MoWO4Cl4 (Pm) by r2SCAN+rVV10 (remark: doubtful) -> mean bond length at the W site for 2-fold coordination 1.752 angstrom
MoWN (molybdenum tungsten nitride) (Pmmn) by DFT (r2SCAN) -> mean bond length at the W site for 2-fold coordination 2.114 angstrom